Calculated properties

Within HISS, O on As's site next to a vacancy of As in zinc-blende GaAs (F-43m) (net spin 1 μB at charge +1 and 0 μB at charge 0, in a metastable form at charge +1) (remark: one charge is never the lowest (negative U); from an extrapolated curve; such values missed their lab check) is found to have a Franck–Condon energy EFC in final charge state +1, from the ground-state geometry of initial charge state 0 of 0.60 eV.

Within DFT-HSE06, a H–Fe defect pair (Hᵢ–Fe_Ga) in gallium nitride GaN (M_tot = 5 μ_B at q = +1, M_tot = 4 μ_B at q = 0, metastable state at q = +1) (remark: such values missed their lab check) is found to have a Franck–Condon energy EFC in final charge state +1, from the ground-state geometry of initial charge state 0 of 0.67 eV and a Franck–Condon energy EFC in final charge state 0, from the ground-state geometry of initial charge state +1 of 1.27 eV.

A Re dopant on an Al site in alpha-Al₂O₃ (R-3c) (spin state with total moment 1 μB for defect charge -1 and 0 μB for defect charge -2) was studied in DFT-HSE06 (remark: such values missed their lab check), where its Franck–Condon energy EFC in final charge state -1, from the ground-state geometry of initial charge state -2 equals 1.20 eV, its Huang–Rhys factor on the q = -1 potential energy surface, starting from the q = -2 structure equals 19, its effective phonon energy ħΩ in charge state -1, along the -1/-2 configuration coordinate equals 52 meV, its Franck–Condon energy EFC in final charge state -2, from the ground-state geometry of initial charge state -1 equals 1.18 eV, its Huang–Rhys factor on the q = -2 potential energy surface, starting from the q = -1 structure equals 19 and its effective phonon energy ħΩ in charge state -2, along the -1/-2 configuration coordinate equals 51 meV.

A Zn–Ge defect pair (Zn_Si–Ge_Si) in Si (spin state with total moment 1 μB for defect charge -1 and 0 μB for defect charge -2) was studied in HISS (remark: such values missed their lab check), where its Franck–Condon energy EFC in final charge state -1, from the ground-state geometry of initial charge state -2 equals 0.19 eV, its Huang–Rhys factor on the q = -1 potential energy surface, starting from the q = -2 structure equals 8.2, its effective phonon energy ħΩ in charge state -1, along the -1/-2 configuration coordinate equals 23 meV, its Franck–Condon energy EFC in final charge state -2, from the ground-state geometry of initial charge state -1 equals 0.23 eV, its Huang–Rhys factor on the q = -2 potential energy surface, starting from the q = -1 structure equals 8.1 and its effective phonon energy ħΩ in charge state -2, along the -1/-2 configuration coordinate equals 28 meV.

A Ti–Mg defect pair (Ti_Si–Mg_Si) in 4H-SiC (P6₃mc) (kk configuration on Si sites, total magnetic moment 2 μ_B for q = 0 and 1 μ_B for q = -1) was studied in DD-r²SCAN (remark: the spin is unsure; such values missed their lab check), where its Franck–Condon energy EFC in final charge state 0, from the ground-state geometry of initial charge state -1 equals 0.31 eV, its Huang–Rhys factor on the q = 0 potential energy surface, starting from the q = -1 structure equals 4.5, its effective phonon energy ħΩ in charge state 0, along the 0/-1 configuration coordinate equals 60 meV, its Franck–Condon energy EFC in final charge state -1, from the ground-state geometry of initial charge state 0 equals 0.35 eV, its Huang–Rhys factor on the q = -1 potential energy surface, starting from the q = 0 structure equals 4.7 and its effective phonon energy ħΩ in charge state -1, along the 0/-1 configuration coordinate equals 66 meV.

Within DFT-HSE06, interstitial Fe in monoclinic HfO2 (P21/c) (net spin 2 μB at charge 0 and 1 μB at charge -1) (remark: such values missed their lab check) is found to have a Franck–Condon energy EFC in final charge state 0, from the ground-state geometry of initial charge state -1 of 0.79 eV, a Huang–Rhys factor on the q = 0 potential energy surface, starting from the q = -1 structure of 32, an effective phonon energy ħΩ in charge state 0, along the 0/-1 configuration coordinate of 18 meV, a Franck–Condon energy EFC in final charge state -1, from the ground-state geometry of initial charge state 0 of 1.05 eV, a Huang–Rhys factor on the q = -1 potential energy surface, starting from the q = 0 structure of 35 and an effective phonon energy ħΩ in charge state -1, along the 0/-1 configuration coordinate of 24 meV.

Within DFT-HSE06, a N dopant on an O site in anatase TiO₂ (spin state with total moment 0 μB for defect charge +7 and 1 μB for defect charge +6) (remark: it has rearranged away from the named sites; the same atoms are lower as another defect; one charge is never the lowest (negative U); an unsure charge correction; such values missed their lab check) is found to have a Franck–Condon energy EFC in final charge state +7, from the ground-state geometry of initial charge state +6 of 1.96 eV.

Within DFT-HSE06, a missing B atom in c-BN (M_tot = 2 μ_B at q = +1, M_tot = 3 μ_B at q = 0, metastable state at q = +1) (remark: may be a broken-symmetry spin state; such values missed their lab check) is found to have a Franck–Condon energy EFC in final charge state +1, from the ground-state geometry of initial charge state 0 of 0.32 eV, a Huang–Rhys factor on the q = +1 potential energy surface, starting from the q = 0 structure of 2.9, an effective phonon energy ħΩ in charge state +1, along the +1/0 configuration coordinate of 83 meV, a Franck–Condon energy EFC in final charge state 0, from the ground-state geometry of initial charge state +1 of 0.33 eV, a Huang–Rhys factor on the q = 0 potential energy surface, starting from the q = +1 structure of 3.0 and an effective phonon energy ħΩ in charge state 0, along the +1/0 configuration coordinate of 86 meV.

Within DFT-HSE06, a vacancy of Al in rhombohedral LaAlO3 (R-3c) (net spin 1 μB at charge -2 and 0 μB at charge -3) (remark: one charge is never the lowest (negative U); such values missed their lab check) is found to have a Franck–Condon energy EFC in final charge state -2, from the ground-state geometry of initial charge state -3 of 0.80 eV, a Huang–Rhys factor on the q = -2 potential energy surface, starting from the q = -3 structure of 24, an effective phonon energy ħΩ in charge state -2, along the -2/-3 configuration coordinate of 24 meV, a Franck–Condon energy EFC in final charge state -3, from the ground-state geometry of initial charge state -2 of 1.47 eV, a Huang–Rhys factor on the q = -3 potential energy surface, starting from the q = -2 structure of 44 and an effective phonon energy ħΩ in charge state -3, along the -2/-3 configuration coordinate of 29 meV.

Pt on Sn's site in rutile SnO2 (P42/mnm) (net spin 1 μB at charge +1 and 0 μB at charge 0) was studied in DD-r²SCAN (remark: such values missed their lab check), where its Franck–Condon energy EFC in final charge state +1, from the ground-state geometry of initial charge state 0 equals 0.72 eV, its Huang–Rhys factor on the q = +1 potential energy surface, starting from the q = 0 structure equals 12, its effective phonon energy ħΩ in charge state +1, along the +1/0 configuration coordinate equals 50 meV, its Franck–Condon energy EFC in final charge state 0, from the ground-state geometry of initial charge state +1 equals 0.78 eV, its Huang–Rhys factor on the q = 0 potential energy surface, starting from the q = +1 structure equals 13 and its effective phonon energy ħΩ in charge state 0, along the +1/0 configuration coordinate equals 54 meV.

A Zr–Ge defect pair (Zr_Si–Ge_Si) in alpha-quartz SiO₂ (P3₂21) (spin state with total moment 0 μB for defect charge 0 and 1 μB for defect charge -1) was studied in DFT-HSE06 (remark: the same atoms are lower as another defect; the pair isn't bound at some charges; from an extrapolated curve; such values missed their lab check), where its Franck–Condon energy EFC in final charge state -1, from the ground-state geometry of initial charge state 0 equals 2.97 eV.

Within HISS, a vacancy–Si defect pair (v_O–Si_Hf) in hafnium zirconium oxide HfZrO₄ (Pc) (O site, 2 Hf + 1 Zr neighbours at a mean 2.11 Å, net moment 0 μB at charge 0 and 1 μB at charge -1, metastable form at charge 0) (remark: such values missed their lab check) is found to have a Franck–Condon energy EFC in final charge state 0, from the ground-state geometry of initial charge state -1 of 1.13 eV and a Franck–Condon energy EFC in final charge state -1, from the ground-state geometry of initial charge state 0 of 1.16 eV.

An O self-interstitial in m-ZrO₂ (spin state with total moment 0 μB for defect charge 0 and 1 μB for defect charge -1) was studied in DFT-HSE06 (remark: a lower electronic state was found; one charge is never the lowest (negative U); such values missed their lab check), where its Franck–Condon energy EFC in final charge state 0, from the ground-state geometry of initial charge state -1 equals 2.93 eV.

Within DFT-r2SCAN, a Ti dopant on a La site in hexagonal La₂O₃ (P-3m1) (M_tot = 1 μ_B at q = 0, M_tot = 0 μ_B at q = -1, metastable state at q = 0) (remark: the spin is unsure; such values missed their lab check) is found to have a Franck–Condon energy EFC in final charge state 0, from the ground-state geometry of initial charge state -1 of 1.06 eV.

Within DFT-r2SCAN, a H–O defect pair (Hᵢ–O_N) in beta-Si₃N₄ (P6₃/m) (N site in a shell of 3 Si, mean radius 1.74 Å, charge states -1 and -2 with net moments of 1 μB and 0 μB respectively, the -1 state being metastable) (remark: one charge is never the lowest (negative U); it has rearranged away from the named sites; the pair isn't bound at some charges; such values missed their lab check) is found to have a Franck–Condon energy EFC in final charge state -1, from the ground-state geometry of initial charge state -2 of 1.77 eV and a Franck–Condon energy EFC in final charge state -2, from the ground-state geometry of initial charge state -1 of 1.94 eV.

Within DFT-HSE06, B on Al's site next to a vacancy of N in wurtzite AlN (P63mc) (net spin 0 μB at charge +3 and 1 μB at charge +2) (remark: such values missed their lab check) is found to have a Franck–Condon energy EFC in final charge state +3, from the ground-state geometry of initial charge state +2 of 1.30 eV, a Huang–Rhys factor on the q = +3 potential energy surface, starting from the q = +2 structure of 35, an effective phonon energy ħΩ in charge state +3, along the +3/+2 configuration coordinate of 33 meV, a Franck–Condon energy EFC in final charge state +2, from the ground-state geometry of initial charge state +3 of 1.34 eV, a Huang–Rhys factor on the q = +2 potential energy surface, starting from the q = +3 structure of 34 and an effective phonon energy ħΩ in charge state +2, along the +3/+2 configuration coordinate of 35 meV.